Computed values

formula; case; theory; remark; core-level W 4f7/2 binding-energy shift (relative to W bonded to 4 N in gaseous W(NtBu)2(NMe2)2, after adding the adsorbate-free surface's work function) [eV]
distorted, bare (100) slab of cubic TaN; "W atom (in C12H30N4W; bonded to 4 N, and to N of the surface) of reacted W(NtBu)2(NMe2)2 (split into C10H24N3W (on N and Ta) and C2H6N (on Ta)), coverage 0.65 per nm²"; RPBE ΔSCF on r2SCAN+rVV10 geometries; "not checked against measurements; the thin slab distorts; the surface is metastable, as it has a lower form; the slab is probably too thin, so it may be 0.4 eV off; other products may be lower; less sure for a transition metal in a compound"; -2.24